a single In adatom on graphene | r2SCAN+rVV10 | distance to the nearest C atom (at its lowest site) 2.78 Å | height above the clean surface's outermost atom (at its lowest site) 2.39 Å | Bader charge (at its lowest site) 0.69 e | magnitude of its Hirshfeld spin moment (at its lowest site) 0.00 μB
AlN(0001), with NH2 on three in four of the top Al atoms and NH3 on the rest, carrying the product of Ru(tmm)(CO)3 → Ru(tmm)(CO)2* + CO, reaction Ru(tmm)(CO)2* + H2 → Ru(tmm)(CO)(H2)* + CO, 1.00 nm² cell, gas at 10 Pa | transition-state theory on optB88-vdW//r2SCAN+rVV10 (remark: not checked against measurements; the adsorbed and transition states count from slightly different forms of the surface; the polar slab has an unscreened field; the precursor's own reaction is doubtful; the reference surface relaxed to a lower form; with estimated vibrations) | log10 of the net rate per site in s⁻¹, ignoring competing reactions (150 °C) -20.6 | log10 of the net rate per site in s⁻¹, ignoring competing reactions (250 °C) -15.9 | log10 of the net rate per site in s⁻¹, ignoring competing reactions (350 °C) -12.7 | log10 of the net rate per site in s⁻¹, ignoring competing reactions (450 °C) -10.4
β-Si3N4(0001) with 6.0 NH2 and 6.0 NH per nm², reaction N-Ta(NtBu)(NEt2)2* + NH3 → N-Ta(NtBu)(NH2)(NEt2)* + HNEt2 (co-reactant's ligand exchange; following N-H* + Ta(NtBu)(NEt2)3 → N-Ta(NtBu)(NEt2)2* + HNEt2; the grafted Ta is bonded to one NH of the surface), 1.50 nm² cell | r2SCAN+rVV10 | H-N distance at the transition state (a bond that the reaction forms) 1.25 Å | Ta-N distance at the transition state (a bond that the reaction forms) 2.28 Å | N-H distance at the transition state (a bond that the reaction breaks) 1.35 Å | Ta-N distance at the transition state (a bond that the reaction breaks) 2.25 Å | lower bound on the transition state's imaginary frequency 1149 cm-1
gas-phase dissociative ionization e⁻ + Pt(MeCp)Me3 → PtMe3⁺ + MeCp + 2 e⁻ | PBE0-D3(BJ)//ωB97X-D3(BJ) (remark: not checked against measurements) | thermochemical threshold energy at 0 K 9.65 eV
Mg2Rh (space group I4/mmm, tetragonal), (001) single crystal, in-plane transport perpendicular to [100], fully diffuse surface scattering (p = 0) | r2SCAN + a Boltzmann size-effect model (remark: not checked against measurements; its bulk resistivity comes from a calculation that missed its lab check) | thin-film resistivity at 295 K (5 nm thick) 18.8 μΩ cm | thin-film resistivity at 295 K (10 nm thick) 13.7 μΩ cm | thin-film resistivity at 295 K (20 nm thick) 10.5 μΩ cm
aqueous cleavage of the Al-N bond of [Al(OH)3-NH2]⁻ (a cluster model of AlN in an alkali) by F⁻, 3 extra explicit H2O, [etchant] = 1 M, incoming ligand coordinates to the metal first | DLPNO-CCSD(T)/CBS//B3LYP-D4 plus ωB97M-V/SMD solvation (remark: this method missed its lab check; the change with temperature is unreliable; continuum solvation is poor at so high a charge; the metal has fewer neighbors than in many solids, so may react far more easily than its film; the metal may hold too few waters; ωB97M-V's barriers on metals are below measured ones) | log10 of the Eyring rate per bond in s⁻¹ (80 °C, 1 mol/L of etchant) 5.1
monoclinic (P21/c) ZrO2 with N on 1.56% of the anion sites and F on 1.56% of the anion sites, stress-free, Zr32O62NF cell | r2SCAN+rVV10 | mean Bader charge of Zr 2.68 e | mean Bader charge of O -1.34 e | mean Bader charge of N -1.69 e | mean Bader charge of F -0.81 e
amorphous SiO2 with 4.1×10¹⁴ OH/cm², reaction O-H* + Ru(tmm)(CO)3 → O-Ru(CO)3(tmm·H)* (Ru(tmm)(CO)3 = tricarbonyl(trimethylenemethane)ruthenium) at a full inhibitor layer of butyl(dimethylamino)dimethylsilane (bound by SiMe2(nBu)(NMe2) + H* → SiC6H15* + C2H7N; 2.1 per nm²), 1.45 nm² periodic slab model | HSE06-D3(BJ)//r2SCAN+rVV10 (remark: not checked against measurements; from a constrained structure, not a true saddle; one patch of a glass that a learned potential made; the slab has a lower form) | transition-state energy (relative to the separated reactants) 1.12 eV | activation barrier (from the adsorbed state) 1.58 eV | shift of the transition-state energy by the inhibitor (inhibited less uninhibited surface, each at its best site) 1.01 eV
monoclinic hafnium oxide, (C(O) + v(O)) complex, charge -2, on the O site with 4 Hf at 2.14 to 2.25 Å, atom: O with 3 Hf at 1.99 to 2.16 Å, 2.6 Å from the defect | PBEsol ΔSCF on r2SCAN geometries (remark: such values missed their lab check) | core-level O 1s binding-energy shift (relative to the same site in the perfect crystal) -0.76 eV | core-level O 1s binding-energy shift (relative to the mean over O's sites in the perfect crystal) -0.99 eV
Al3Ti (titanium trialuminide) (space group I4/mmm, tetragonal), random substitution of aluminum by titanium, D0_22 phase, defects on 16% of Al sites, or 12.0 per 100 total sites, no lattice vibrations, isotropic average | LDA + Kubo-Greenwood on PBEsol geometries (remark: not checked against measurements) | residual resistivity 175 μΩ cm | residual resistivity per defect concentration 15 μΩ cm per % of sites
Ge(100)-(2×1), with one H on each dimer atom, reaction Ge-H* + HfCl4 → Ge-HfCl3* + HCl (ligand exchange on a hydrogen-ended surface), 1.28 nm² cell | transition-state theory on RPBE//r2SCAN+rVV10 (remark: not checked against measurements; the products lie above the transition state) | log10 of the rate of crossing the barrier in s⁻¹ (from the gas at 1 Torr, per free site, 100 °C) -24.7 | log10 of the rate of crossing the barrier in s⁻¹ (from the gas at 1 Torr, per free site, 200 °C) -19.1 | log10 of the rate of crossing the barrier in s⁻¹ (from the gas at 1 Torr, per free site, 300 °C) -15.5 | log10 of the rate of crossing the barrier in s⁻¹ (from the gas at 1 Torr, per free site, 400 °C) -12.9
gas-phase reaction Al(MeCp)I2 → AlHI2 + cyclo[C(CH2)CHCHCHCH] | r2SCAN-D4//PBE0-D3(BJ) (remark: not checked against measurements) | reaction enthalpy at 298 K 209.1 kJ/mol
the gas-phase dissociative ionization e⁻ + Zr(CH2Ph)Cl3 → ZrCl3 + CH2Ph⁺ + 2 e⁻ | ωB97M-V//ωB97X-D3(BJ) (remark: not checked against measurements) | thermochemical threshold energy at 0 K 9.87 eV
amorphous In-Ga-Zn oxide (In:Ga:Zn = 3:2:1), In atom (neighbours O at 2.13, 2.17, 2.23, 2.25, 2.27 and 2.29 Å; nearest metal Ga at 3.16 Å; 5.07 Å from the defect) at an O vacancy (charge +1; the missing O was bonded to 1 In, 2 Ga and 1 Zn; nearest metals In at 2.0 Å, Ga at 2.0 Å, Zn at 2.5 Å, Ga at 2.5 Å and Ga at 3.5 Å) | HSE06 on r2SCAN geometries (remark: a learned potential made the glass; this form is never the stable one in HSE06) | net s spin on the atom (in its PAW sphere) 0.001 electrons | net p spin on the atom (in its PAW sphere) 0.000 electrons | net d spin on the atom (in its PAW sphere) 0.000 electrons
gas-phase reaction e + RuCl(NH2) → Ru(NH2) + Cl⁺ + 2e | CCSD(T)//ωB97X-D3(BJ) (remark: not checked against measurements) | thermochemical threshold energy at 0 K 17.08 eV
TiO2:Y (rutile, 2 Y_Ti + 1 V_O in 8 f.u.), single-domain (101) thin film coherent with IrO2, at 0 K and constant strain, energetically preferred among sampled configurations, P1 structure, axes of the rutile parent cell | LDA (remark: the same calculation in r2SCAN+rVV10 missed its lab check; the rutile cell is partly reconstructed; the cell is polar, so this may be a frozen ferroelectric's response; r2SCAN+rVV10 missed a lab check of how strain shifts anatase's soft mode; undoped rutile TiO2 comes out much too soft) | polarization induced by 1 MV/cm (normal to the film, in the softer sense) 3.84 μC/cm² | energy density stored at 1 MV/cm (normal to the film, in the softer sense) 1.92 J/cm³
In4AsP3 (space group P-43m, cubic), O(P), atomically ordered alloy | r2SCAN+rVV10 | Bader charge of the O atom (defect charge +1) -1.25 e | Bader charge of the O atom (defect charge 0) -1.27 e | Bader charge of the O atom (defect charge -1) -1.27 e
α-gallium oxide (space group R-3c, rhombohedral), oxygen monovacancy (V_O), neutral charge state, isotropic average | HSE06 (partly with r2SCAN force constants) + T-matrix and Boltzmann transport (remark: the same calculation in r2SCAN missed its lab check; may not be converged in the phonon mesh; the change in the bonds probably reaches beyond the atoms calculated; a lower structure may have been missed; this charge state may not be the stable one) | lattice thermal conductivity at 300 K (1e17 defects/cm³) 14.7 W/(m K) | lattice thermal conductivity at 300 K (1e18 defects/cm³) 14.7 W/(m K) | lattice thermal conductivity at 300 K (1e19 defects/cm³) 14.4 W/(m K) | lattice thermal conductivity at 300 K (1e20 defects/cm³) 12.8 W/(m K) | lattice thermal conductivity at 300 K (1e21 defects/cm³) 7.89 W/(m K)
gas-phase reaction [Cd(NH2)2]2 → 2 Cd(NH2)2 | a collision-limit estimate on r2SCAN-D4//PBE0-D3(BJ) (remark: not checked against measurements) | log10 of an upper bound on the high-pressure rate constant in s⁻¹ (200 °C) 5.6 | log10 of an upper bound on the high-pressure rate constant in s⁻¹ (300 °C) 7.9 | log10 of an upper bound on the high-pressure rate constant in s⁻¹ (400 °C) 9.5
dissociation of adsorbed WO(C2H5)Cl3 into adsorbed WO(C2H4)Cl3 and H on W(110) | harmonic transition-state theory on r2SCAN+rVV10//rev-vdW-DF2 (remark: the same calculation in rev-vdW-DF2 missed its lab check on barriers; a bond is so stretched that an adsorbate may be little more than its pieces) | log10 of the backward rate constant in s⁻¹ (300 °C, per site at unit coverages) -2.8
H substituting for O in amorphous HfO2 sandwiched between Pt(111) electrodes, site coordinated to 2 Hf and 1 Pt, 1.9 Å from the electrode's surface plane at interface 1, 9.9×10¹³ cm⁻² | PBEsol (remark: one site in one model; the defect moves or rebonds away from this site; includes a wider rearrangement of the stack; only its sign was checked against measurements) | shift of the electron barrier (positive if the effective work function rises) -0.20 eV
pristine Mo(110) surface, reaction WCl4* → WCl3* + Cl* (further dissociation; following WCl5 → WCl4* + Cl*; the grafted W is bonded to four Mo of the surface), 1.12 nm² simulation cell | transition-state theory on r2SCAN+rVV10 (remark: not checked against measurements) | log10 of the rate constant of crossing the barrier in s⁻¹ (100 °C) 10.0 | log10 of the rate constant of crossing the barrier in s⁻¹ (200 °C) 10.5 | log10 of the rate constant of crossing the barrier in s⁻¹ (300 °C) 10.8 | log10 of the rate constant of crossing the barrier in s⁻¹ (400 °C) 11.0
O-atom transfer RuOF4(g) + CO(g) → RuF4(g) + CO2(g) | ωB97M-V//ωB97X-D3(BJ) (remark: this method missed its lab check on transition metals' reaction enthalpies) | reaction enthalpy at 298 K -230.7 kJ/mol | Gibbs energy of reaction at 100 °C and 1 bar -238.7 kJ/mol | Gibbs energy of reaction at 200 °C and 1 bar -240.7 kJ/mol | Gibbs energy of reaction at 300 °C and 1 bar -242.5 kJ/mol | Gibbs energy of reaction at 400 °C and 1 bar -244.3 kJ/mol
aqueous conversion of [VO2(H3PO4)(H2O)3]⁺ (octahedral, singlet, ligand bound by 1 phosphoryl O, protonated at phosphoryl O ×3) to [VO(H2PO4)(OH)(H2O)3]⁺ (octahedral, singlet, ligand bound by 1 phosphoryl O, protonated at phosphoryl O ×2), balanced by liquid water; ligand, in any protonation state: phosphate | ωB97M-V/SMD//B3LYP-D4 with 12 explicit outer waters and a learned potential's vibrations (remark: not checked against measurements; unsure by about 10 kJ/mol; a species often fell apart among outer waters) | standard Gibbs energy change at 25 °C 1.0 kJ/mol
adsorbed cyclic C(CH2CH3)CH2CH2CH2CH on the IrAl(110) surface exposing both Al and Ir | detailed balance with unit sticking on r2SCAN+rVV10//rev-vdW-DF2 (remark: the same calculation in rev-vdW-DF2 missed its lab check on binding energies) | log10 of the desorption rate constant in s⁻¹ (200 °C) 3.0 | log10 of the desorption rate constant in s⁻¹ (300 °C) 5.6 | log10 of the desorption rate constant in s⁻¹ (400 °C) 7.5
isolated neutral Zn–Kr diatomic system, lowest-energy electronic solution found, classical scattering integral over the repulsive part of the pair potential, energy as ECM | scalar-relativistic Hartree-Fock (remark: not checked against measurements) | momentum-transfer cross section (at 100 eV) 4.01 Å² | momentum-transfer cross section (at 300 eV) 2.44 Å² | momentum-transfer cross section (at 1000 eV) 1.37 Å² | momentum-transfer cross section (at 3000 eV) 0.708 Å²
gaseous SnHI2, name: hydridodiiodotin | ωB97M-V//ωB97X-D3(BJ) | change in the cation's energy on relaxing from the neutral's geometry -0.79 eV | change in the anion's energy on relaxing from the neutral's geometry -0.78 eV
gas-phase ion-pair formation e⁻ + GaH(OMe) → GaH⁺ + OCH3⁻ + e⁻ | r2SCAN-D4//ωB97X-D3(BJ) (remark: not checked against measurements) | thermochemical threshold energy at 0 K 9.36 eV
GaP (gallium phosphide) (space group F-43m, cubic), glide on (111) with slip vector 1/2[1-10], cut between bilayers, i.e. shuffle set | PBEsol on r2SCAN geometries (remark: not checked against measurements) | unstable stacking fault energy (also relaxed sideways) 1263 mJ/m²
reaction cyclo[CCHCHCHCH]* → CHCHCHCCH* on Si-terminated MnP-type RhSi(011) (axes b < a < c) | optB88-vdW//rev-vdW-DF2 (remark: not checked against measurements) | reaction energy (each species adsorbed separately) 0.65 eV
ligand-exchange reaction Si(CH3)3(N(CH3)2) + Si2H6 → SiH(CH3)2(N(CH3)2) + CH3SiH2SiH3 in the gas phase | ωB97X-D3(BJ) | reaction entropy at 298 K and 1 bar 22.8 J/(mol K) | zero-point contribution to the reaction enthalpy 2.4 kJ/mol
InP (indium phosphide) (space group F-43m, cubic), glide on (111) with slip vector 1/6[11-2], cut through the narrowly spaced double layer, i.e. the glide set | LDA on r2SCAN geometries (remark: not checked against measurements) | unstable stacking fault energy (relaxed only along the normal) 1166 mJ/m² | fault energy after the whole slip (relaxed only along the normal) 26.2 mJ/m²